First-principles data

crystal; space group; case; theory; remark; result
Ge(001)–GeO2 interface; -; "O atom (bonded to 3 Ge at 1.84 to 2.00 Å; 5.1 Å from the defect's centre; 1.9 Å into the amorphous GeO2 from the interface) at an O vacancy (charge 0; 4.9 Å into the amorphous GeO2 from the interface) in a stack"; r2SCAN ΔSCF on HSE06 geometries; "atoms' shifts narrowly missed their lab check; one small model of the interface; atoms move off their sites; not converged with the cell's size"; defect-induced shift in the O 1s binding energy of the same atom 1.44 eV
the reaction Mo((CH3)3CN)2(N(CH3)2)2* → Mo((CH3)3CN)2(CH3NCH2)(N(CH3)2)* + H* on Mo(321) precovered with 16.2 B per nm²; -; 1.67 nm² cell; harmonic transition-state theory on optB88-vdW//rev-vdW-DF2; "the same calculation in rev-vdW-DF2 missed its lab check on clean surfaces' barriers; the barrier may be far too high, as the path may not begin at the reactant's lowest pose; only an estimate, as no saddle converged; may be too fast, as any rise to the separated fragments isn't counted"; common logarithm of the reaction probability per molecule striking the surface from the gas at 300 °C 0.0
cubic Si; #227; Si-site Pb at a full 60° dislocation, Burgers vector 1/2⟨110⟩, line along ⟨110⟩, glide plane (111), core structure: glide set, with a 5/7 ring and its core atoms paired along the line, one defect per 15.4 Å of line; r2SCAN meta-GGA; "this method missed its lab check; the clean dislocation would itself be charged"; defect–dislocation binding energy for q = 0, positive for attraction 1.02 eV
monoclinic ZrO2; -; Ir-for-Zr substitution (Ir_Zr), charge +1, spin 1, about C1 symmetry; PBEsol on HSE06 geometries; the ground state is unsure; "net unpaired spin on all iridium atoms combined 1.10 electrons; net unpaired spin on all oxygen atoms combined 0.85 electrons; net unpaired spin on all zirconium atoms combined 0.05 electrons"
aqueous [Ta(C5H9NO2)(OH)5]; -; "octahedral, singlet, ligand bound by 1 carboxyl O, protonated at amine N; ligand, in any protonation state: L-prolinate"; ωB97M-V/SMD//B3LYP-D4 with no outer waters; -; "net atomic charge of tantalum from intrinsic atomic orbitals 1.97 e; intrinsic atomic orbital charge on the L-prolinate ligand 0.31 e; mean q_IAO per OH ligand -0.46 e; net atomic charge of the most positive H from IAO population analysis 0.410 e"
rupture of the silicon–oxygen bond of the low-k organosilicate model compound Si(CH3)(OH)2-OSi(OH)3 by the H2PO4⁻ anion in an aqueous medium; -; 3 further explicit waters, etchant at 1 mol/L, associative path; LC-ωPBE-D3(BJ)/SMD//B3LYP-D4; "this method missed its lab check; the change with temperature is unreliable"; "base-10 logarithm of the per-bond Eyring rate in s⁻¹ at 80 °C and an etchant concentration of 1 mol L⁻¹ 1.1; base-10 logarithm of the per-bond Eyring rate in s⁻¹ at 160 °C and an etchant concentration of 1 mol L⁻¹ 1.1"
gallium zinc oxide (amorphous, 1 Ga per 1 Zn); -; "O atom (bonded to 3 Ga and 1 Zn; 3.01 Å from the defect) at interstitial H (charge +1; as a hydroxyl; nearest metals Ga at 2.4 Å, Zn at 2.7 Å, Ga at 2.8 Å, Zn at 2.8 Å and Ga at 3.4 Å)"; r2SCAN meta-GGA; "not checked against measurements; a learned potential made the glass; without the cell's charged background, about 0.2 eV higher per unit of positive charge; with the core hole its sign may differ"; "initial-state O 1s binding energy relative to the average for oxygen in the defect-free film 0.42 eV; initial-state O 1s core-level shift (CLS) from the same atom's binding energy in the pristine structure 0.57 eV"
indium gallium oxide (amorphous, 1 In per 5 Ga); -; "O atom (bonded to 1 In and 2 Ga; 3.77 Å from the defect) at interstitial H (charge -1; as H on metal; nearest metals Ga at 1.5 Å, Ga at 3.0 Å, Ga at 3.0 Å, Ga at 3.2 Å and Ga at 3.3 Å)"; LAK on r2SCAN geometries; "such values missed their lab check; a learned potential made the glass; usually not the lowest form at this charge"; ¹⁷O NMR quadrupolar coupling parameter C_Q 4.99 MHz
individual Ru adatom on Cu(111) in the presence of 0.25 ML of coadsorbed Cl; -; -; transition-state theory on r2SCAN+rVV10; "not checked against measurements; the search for paths was incomplete; the adatom is metastable, as it's lower once it enters or rearranges the surface; the added element's arrangement is assumed; the prefactor is assumed, and may be tenfold off"; "k_hop per path along the easiest direction (T = 25 °C) 1e+06 s⁻¹; k_hop per path along the easiest direction (T = 100 °C) 3e+07 s⁻¹; k_hop per path along the easiest direction (T = 250 °C) 1.5e+09 s⁻¹; k_hop per path along the easiest direction (T = 400 °C) 1.4e+10 s⁻¹"
amorphous In-Ga-Zn oxide (In:Ga:Zn = 2:1:3); -; "In atom (neighbours O at 2.05, 2.17, 2.20, 2.22 and 2.26 Å; nearest metal Zn at 3.29 Å; 2.57 Å from the defect) at interstitial H (charge +1; as a hydroxyl; nearest metals In at 2.5 Å, In at 2.6 Å, Ga at 2.6 Å, Zn at 2.7 Å and In at 2.7 Å)"; HSE06 ΔSCF on r2SCAN geometries; "not checked against measurements; a learned potential made the glass; without the cell's charged background, about 0.2 eV higher per unit of positive charge"; In 3d core-level shift (CLS) from the mean In binding energy in the pristine film 0.37 eV
a-SiO2 with 4.1 surface OH sites per nm²; -; "band of the bend of OH bonded to Si (mixed with the motion of the slab's own bonds; the higher in wavenumber of 2 such; one mode per cell) at the reacting site before the step O-H* + SiPh(OMe)3 → O-SiPh(OMe)2* + MeOH, 1.5 nm² cell"; DFT (PBEsol); "not checked against measurements; one small patch, and a learned potential made the glass; less sure, as it couples to atoms that were held; rough, from few k-points"; in-plane IR intensity per cell (x + y) 280 km/mol
amorphous In-Ga-Zn-O (In:Ga:Zn = 1:1:4); -; Zn atom (bonded to 4 O at 1.97 to 2.01 Å), defect-free, quenched sample 5; LAK on r2SCAN geometries; "such values missed their lab check; a learned potential made the glass"; ⁶⁷Zn quadrupole coupling constant (C_Q) -11.2 MHz
near-interface H interstitial at Al2O3 on Al0.25Ga0.75N(0001); -; 4.8 Å into the amorphous Al2O3 from interface 1, the Ga face, (0001), of Al0.25Ga0.75N against Al2O3, bonded to 1 O at charge +1, bonded to 1 Al at charge -1, Fermi level at the VBM of Al0.25Ga0.75N, against H2 molecules; HISS; "one site in one model; not checked against measurements"; "defect formation energy in charge state +1 -3.24 eV; defect formation energy in charge state -1 4.21 eV"
a-Ga2O3; -; "O atom (bonded to 3 Ga; 1.93 Å from the defect) at an O vacancy (charge +2; the missing O was bonded to 3 Ga; nearest metals Ga at 1.8 Å, Ga at 2.1 Å, Ga at 2.4 Å, Ga at 2.8 Å and Ga at 3.3 Å)"; LAK on r2SCAN geometries; "such values missed their lab check; a learned potential made the glass; the structure isn't a minimum in HSE06; includes a lasting rearrangement of the glass"; ¹⁷O NMR quadrupolar coupling parameter C_Q 5.67 MHz
orthorhombic Co2Si; #62; random vacancies on the Co sublattice, 3.1 per 100 lattice sites, or 5% of the Co sites, begun with parallel moments, atoms at rest, averaged over directions, two spin channels in parallel; LDA + Kubo-Greenwood on PBEsol geometries; "may be somewhat high, as the method gives the perfect crystal a resistivity too; spin mixing could raise it; unreliable and perhaps mostly an artifact, as the method gives even the perfect crystal a sizable resistivity; the host has few or slow carriers, so it may be off severalfold; functionals differ widely on it; any ferromagnetism of this host is weak, and may not be real"; "residual electrical resistivity 111 μΩ-cm; ρ_res/c (c = defect concentration) 36 μΩ cm per % of sites"
sapphire (Al2O3); -; La-vacancy pair (La_Al–V_O), charge +2, atom: O with 5 Al at 1.90 to 2.21 Å, 2.0 Å from the defect; r2SCAN ΔSCF; such values missed their lab check; "O 1s core-level binding energy shift from the defect-free crystal 1.22 eV; initial-state contribution to the O 1s core-level shift relative to the perfect crystal 1.39 eV; final-state contribution to the O 1s core-level shift relative to the perfect crystal -0.17 eV"
SiH3N(CH3)2 adsorbed on the NiSi (010) facet terminated by nickel and silicon (b axis shortest, c axis longest); -; -; detailed balance with unit sticking on r2SCAN+rVV10//rev-vdW-DF2; "the same calculation in rev-vdW-DF2 missed its lab check on binding energies; some starts fell apart, so it may be short-lived"; "base-10 logarithm of the desorption rate constant in s⁻¹ at 200 °C -2.5; base-10 logarithm of the desorption rate constant in s⁻¹ at 300 °C 1.3; base-10 logarithm of the desorption rate constant in s⁻¹ at 400 °C 3.9"
6-layer stack of BN in Ab Bc Ca Ab Bc Ab stacking; -; sites lettered from the bottom, anions in capitals; r2SCAN+rVV10; -; "unit-cell parameter frozen at the single-layer value 2.498 Å; electrostatic potential difference (vacuum above minus vacuum below) 373.9 mV; 2D sheet polarization normal to the plane (positive toward the top) 3.311 pC/m"
the gas-phase abstraction MoCl4 + SiCl3 → MoCl3 + SiCl4; -; -; PW6B95-D3(BJ)//ωB97X-D3(BJ); the same calculation in ωB97M-V missed its lab check on activation energies; transition-state enthalpy relative to the free reactants at 298 K for the quartet pathway -21.1 kJ/mol
ordered Hf0.5Zr0.5O2; #7; C-La pair (C_O–La_Zr), polar orthorhombic phase, Hf and Zr in alternate (001) planes, charge -1, on the O site with 2 Hf at 2.13 to 2.25 Å and 2 Zr at 2.13 to 2.26 Å, atom: Zr with 6 O at 2.04 to 2.30 Å and 1 C at 2.13 Å, 2.1 Å from the defect; r2SCAN ΔSCF; such values missed their lab check, which had only other elements; "Zr 3d core-level binding energy shift from the defect-free crystal -1.22 eV; initial-state contribution to the Zr 3d core-level shift relative to the perfect crystal -0.93 eV; final-state contribution to the Zr 3d core-level shift relative to the perfect crystal -0.29 eV"
amorphous In-Ga-Zn oxide (In:Ga:Zn = 1:4:1); -; "O atom (bonded to 3 Ga; 2.60 Å from the defect) at interstitial H (charge +1; as a hydroxyl; nearest metals Ga at 2.5 Å, Ga at 2.6 Å, Ga at 2.6 Å, Ga at 3.1 Å and Ga at 3.2 Å)"; r2SCAN meta-GGA; "not checked against measurements; a learned potential made the glass; without the cell's charged background, about 0.2 eV higher per unit of positive charge; with the core hole its sign may differ"; "initial-state O 1s binding energy relative to the average for oxygen in the defect-free film 0.92 eV; initial-state O 1s core-level shift (CLS) from the same atom's binding energy in the pristine structure 0.04 eV"
zinc and tin co-doped AlN, rocksalt phase, at 12.5% and 12.5% of the cation sites, respectively; -; stress-free, one quasi-random Al36Zn6Sn6N48 cell; DFT (PBEsol); not checked against measurements; a-axis lattice parameter 4.164 Å
bare iridium (111) substrate; -; "band of the Al-C stretch of CH3 bonded to Al (mixed with the rock of CH3 bonded to Al; one mode per cell) at the reacting site before the step Cl* + AlMe2* → AlMe2Cl (earlier: AlMe2Cl monomer dissociates at its bond to Cl), 1.0 nm² cell"; DFT (PBEsol); such values missed their lab check in r2SCAN+rVV10; ν̃_harm 655 cm^-1
hexagonal La2O3; P-3m1; F on O's site next to a vacancy of O, charge -2, spin 3/2, on the O site with 6 La at a mean 2.73 Å and the O site with 4 La at a mean 2.39 Å, about Cs symmetry, nucleus: La with 6 O at 2.40 to 3.05 Å, 3.76 Å from the atom with the most spin; r2SCAN on HSE06 geometries; "hardly checked against measurements for such a metal; the ground state is unsure; the orbital term is left out, and may be large; the isotropic part lacks core polarization"; "isotropic part of the ¹³⁹La hyperfine tensor 55.7 MHz; axial component T of the ¹³⁹La A-tensor (A∥ = a_iso + 2T) -2.62 MHz"
reaction ScCp3* → ScCp2* + (Cp)* on Al/Sc-terminated Al3Sc(111) precovered with 2.5 CH3CH(CH2)CH3 per nm²; -; 2.03 nm² cell; harmonic transition-state theory on RPBE//rev-vdW-DF2; "the barrier may be too high, as the path starts above the reactants' lowest state; any barrier to entering the layer is left out; only an estimate, as no saddle converged; may be too fast, as any rise to the separated fragments isn't counted"; log10(s_r) at 300 °C, with s_r the reactive sticking coefficient without blocking by the layer -19.6
hexagonal NbSi2; #180; Cd diffusion by exchange with a vacancy, on Si's site, paired with a vacancy of Si; r2SCAN meta-GGA; -; "cadmium Bader net charge in the minimum-energy state -0.08 e; m_Cd, lowest-energy state 0 μ_B; relaxation volume in the lowest-energy state 7.3 Å³; nearest cadmium-silicon separation in the lowest-energy state 2.59 Å; nearest cadmium-niobium separation in the lowest-energy state 2.75 Å"
SiO2/4H-SiC(1-100); -; "C atom (bonded to 1 C at 1.55 Å and 3 Si at 1.89 to 1.94 Å; bonded to the added C; 1.3 Å into the 4H-SiC from the interface) at C on Si's site (charge -1; spin moment 1 μB; 2.3 Å into the 4H-SiC from the interface) in a stack"; HSE06 ΔSCF; "atoms' shifts narrowly missed their lab check; one small model of the interface; the mean of any spin-split line"; defect-induced shift in the C 1s binding energy of the same atom 0.15 eV
gas-phase ligand exchange between Pt(CH3)2(CO)2 and SiCl(CH3)3 to form Pt(CH3)Cl(CO)2 and Si(CH3)4; -; -; transition-state theory with Eckart tunneling on ωB97M-V//ωB97X-D3(BJ); not checked against measurements; "log10 k at 100 °C (high-pressure limit, k in cm³ molecule⁻¹ s⁻¹) -43.9; log10 k at 200 °C (high-pressure limit, k in cm³ molecule⁻¹ s⁻¹) -38.0; log10 k at 300 °C (high-pressure limit, k in cm³ molecule⁻¹ s⁻¹) -34.1; log10 k at 400 °C (high-pressure limit, k in cm³ molecule⁻¹ s⁻¹) -31.3"
clean Au(111) surface after uptake of 4.6 Cl atoms/nm²; -; removal of one surface atom as AuCl3(g), 0.87 nm² cell; rev-vdW-DF2//r2SCAN+rVV10; "not checked against measurements; an upper bound"; ΔE_removal at the most favorable site found, with any ligands drawn from the surface 3.93 eV
indium gallium oxide (amorphous, 2 In per 1 Ga); -; "In atom (bonded to 6 O; 3.91 Å from the defect) at an O vacancy holding two H (charge 0; as two H on metals; the missing O was bonded to 2 In and 1 Ga; nearest metals Ga at 1.9 Å, In at 2.0 Å, In at 2.1 Å, In at 3.4 Å and In at 3.8 Å)"; r2SCAN meta-GGA; "not checked against measurements; a learned potential made the glass; the structure isn't a minimum in HSE06; includes a lasting rearrangement of the glass; with the core hole its sign may differ"; "initial-state In 1s binding energy relative to the average for indium in the defect-free film -0.20 eV; initial-state In 1s core-level shift (CLS) from the same atom's binding energy in the pristine structure -0.21 eV"
wurtzite AlN; P63mc; Fe on Al's site, charge -1, spin 2, about Cs symmetry, nucleus: N with 3 Al at 1.84 to 1.85 Å and 1 Fe at 2.04 Å, 2.04 Å from the atom with the most spin, mean of 2 alike; r2SCAN on HSE06 geometries; in a test radical the isotropic part was over 25% off the all-electron value; "isotropic hyperfine parameter A_iso of ¹⁴N 2.76 MHz; ¹⁴N anisotropic hyperfine constant b (A∥ = a + 2b) 0.55 MHz"
S-substituted 3C-SiC (F-43m) at a doping level of 1.5×10²¹ atoms/cm³ (3.12% of Si lattice positions); -; periodic array of neutral dopants, at the undoped r2SCAN lattice, site symmetry 3m, no spin-orbit coupling; r2SCAN meta-GGA; not checked against measurements; "host-core-aligned shift of the valence band maximum (VBM) with doping -0.012 eV; valence-band-edge spectral weight after doping 91 %; projection of the VBM state onto S 2.5 %"